When C4H4GaI3N2 (P-1) (-3.6% biaxial strain in the (010) plane, other dimensions held) is calculated with HISS+SOC, the calculated min. direct gap is 3.490 eV. When FrCrF6 (R-3m) (no spin) is calculated with r²SCAN, the a is 7.930 angstrom, the lattice constant c is 7.933 angstrom, the D_calc is 4.485 g cm⁻³ and the average nearest-neighbor distance is 1.949 angstrom. When HCl3 (P21/m) is calculated with RPA@r2SCAN (remark: doubtful: it includes the strain energy of another functional's geometry), the heat of formation is -0.32 eV/atom. We ran r2SCAN-L on ordered Co2FeSi0.75Ge0.25 (Pm-3m) and found that its heat of formation is -0.29 eV/atom. We ran GGA-PBEsol on wolframite-type ScNbO4 (P2/c) and found that its VRH shear modulus G is 65.39 GPa, its Hill-averaged Young's modulus is 174.4 GPa, its ν_VRH is 0.333, its speed of sound (longitudinal, polycrystalline) is 7.348 km s⁻¹ and its polycrystalline transverse sound velocity is 3.674 km s⁻¹. We ran r²SCAN on GaBr2 (P-3m1) (remark: doubtful: it includes the strain energy of another functional's geometry) and found that its energy relative to the Cm phase is 233.0 meV atom⁻¹. We ran GGA-PBEsol on PtNi5 (P-62m) and found that its electronic DOS in a window of about ±0.2 eV centered on the Fermi energy is 1.844 states/eV per atom, its spin polarisation near the Fermi level is -80.06 %, its largest atomic spin magnetic moment is 0.683 μ_B, its magneto-crystalline anisotropy energy per atom (positive values indicate an easy axis) is -0.309 meV atom⁻¹, its K_u is -4.384 MJ/m³ and its μ_orb of the most magnetic element is 0.023 μ_B. We ran PET-OMat-S (machine-learned potential) on Ga3RuLa (I4mm) and found that its atomic volume is 20.3 A^3/atom. When ordered In0.625Ga0.375Se (P3m1) (+1% uniaxial strain along [11-20]) is calculated with rev-vdW-DF2, the calculated min. direct gap is 0.203 eV. When HgCd6S7 (R3m) is calculated with r²SCAN, the atomic volume is 25.6 A^3/atom. We ran PET-OMat-S (machine-learned potential) on Nb3SnC (Cmcm) (+2% biaxial strain in the (100) plane) and found that its energy relative to the unstrained structure is 9.441 meV atom⁻¹ and its average in-plane stress (tensile positive) is 3.858 GPa. When PuTl3 (Pm-3m) (+1.5% biaxial strain in the (111) plane) is calculated with TM, the electronic DOS in a window of about ±0.4 eV centered on the Fermi energy is 1.822 states/eV per atom and the largest atomic spin magnetic moment is 5.506 μ_B. When BiInAg4 (F-43m) is calculated with GGA-PBEsol, the atomic volume is 20.1 A^3/atom. We ran PET-OMat-S (machine-learned potential) on PbInTlCaI6 (R3) and found that its minimum optical phonon frequency ω_min at the Γ point (imaginary modes negative) is 25.64 cm^-1. We ran HISS on NiIrFe4Ge2 (P-4m2) and found that its magnetization M is 1.50 μ_B/atom. When Zn2Hg4MgS7 (Imm2) is calculated with HSE, the calculated band gap is 1.35 eV.